{"formula": "Bi2Sb2Se3TeS2", "sg": "Pm, #6", "xc": "PBEsol+D3", "remark": "doubtful: it includes the strain energy of another functional's geometry", "enthalpy of mixing ΔH_mix from the R3m end members Bi2Sb2Se3Te3 and Bi2Sb2Se3S3 [meV atom⁻¹]": 3.920}
{"formula": "Bi4Sb4Se6Te5S", "sg": "Pm, #6", "xc": "PBEsol+D3", "remark": "doubtful: it includes the strain energy of another functional's geometry", "enthalpy of mixing ΔH_mix from the R3m end members Bi2Sb2Se3Te3 and Bi2Sb2Se3S3 [meV atom⁻¹]": -3.187}